Calculated properties

1. CaBi2SO3 (Cm, #8): DFT (r2SCAN) energy of formation -1.59 eV per atom
2. K2CdSnS4 (I-42m): DFT (r2SCAN) lattice constant a 7.802 Å, lattice constant c 6.762 Å, density 3.530 g/cm³, mean distance to the nearest neighbour 2.660 Å, shortest distance from Sn to its first shell of neighbours 2.418 Å, longest distance from Sn to its first shell of neighbours 2.418 Å [experiment: K2CdSnS4 (monoclinic): density 3.209 g/cm³ (X-ray density)]
3. NaFeO3 (R-3, #148): PBEsol+DMFT largest lasting moment of a d shell in the paramagnet 2.794 μB, largest instantaneous moment of a d shell 3.069 μB
4. MgLa2Y (I-4m2, #119): PET-MAD-S 1.6 (machine-learned potential) energy of formation -0.01 eV per atom
5. Ta5V (Cmmm, #65), under biaxial strain of +1.5% in the (010) plane: HISS volume 17.6 Å³ per atom
6. ordered Ga0.75Al0.25N (P-43m, #215), under biaxial strain of +0.8% in the (001) plane: DFT (PBEsol) volume 11.2 Å³ per atom
7. MoCu (P2_1/m, #11), constrained to the MoAg lattice: DFT (LDA) (remark: doubtful) mean Fermi velocity 4.138 10⁵ m/s
8. NbWSSe3 (P3m1, #156), under biaxial strain of +1.6% in the (0001) plane: r²SCAN+rVV10 density of states within about 0.2 eV of the Fermi level 0.519 states/eV per atom
9. HgGaAlSeTe3 (P1): DFT (PBEsol) (remark: doubtful) static permittivity 13.9
10. ilmenite-type ZnTiO3 (R-3): HISS calculated band gap 5.68 eV [experiment: band gap 3.06 eV]
11. Al4NP2As (Pmm2, #25), -0.5% [001] uniaxial strain: DFT (LDA) volume 17.4 Å³ per atom
12. ordered Ge0.5Si3.5C (R3m, #160), under biaxial strain of -1% in the (0001) plane: PET-MAD-S 1.6 (machine-learned potential) volume 16.0 Å³ per atom
13. InSn2Te3 (P-3m1): DFT (PBEsol) (remark: doubtful) resistivity at 300 K 52.2 μΩ cm
14. Hg2Ag3 (C2/m, #12): HISS density of states within about 0.2 eV of the Fermi level 0.220 states/eV per atom
15. Sn3Si5 (R3m): DFT (r2SCAN) density of states within about 0.2 eV of the Fermi level 0.151 states/eV per atom
16. Pd3Rh (Pm-3m), on the lattice of Pd3Ag: hybrid DFT (HSE06) density of states within about 0.2 eV of the Fermi level 1.291 states/eV per atom